Simulation summary

Within LAK, an isolated sheet of SnGeSe2 (+1.2% biaxial strain in its plane) (remark: doubtful: the k-points may have missed a band edge, or a crossing of bands) is found to have an ionization potential (IP) of 5.02 eV.

An isolated sheet of HfSSe (+0.8% uniaxial strain along a shortest lattice vector) was studied in DFT-PBE, where its ionization potential (IP) equals 5.93 eV.

Within DFT-PBE, an isolated sheet of MnMgCl4 is found to have an ionization potential (IP) of 6.41 eV.

Within DFT-PBEsol, an isolated sheet of BiSb3SeTe5 (remark: doubtful) is found to have an ionization potential (IP) of 5.06 eV.

Within DFT-PBE, an isolated sheet of Bi2SeTe2 is found to have an ionization potential (IP) of 5.50 eV.

A sheet of In2SbAsSe3Te3 (on the lattice of Bi2SbAsSe3Te3) was studied in DFT-PBEsol, where its ionization potential (IP) equals 5.49 eV.

An isolated sheet of GaInSSe (+2.4% uniaxial strain in its plane, at right angles to a shortest lattice vector) was studied in DFT (r2SCAN), where its ionization potential (IP) equals 6.30 eV.

An isolated sheet of Bi2MnTe4 was studied in DFT (r2SCAN), where its ionization potential (IP) equals 5.06 eV.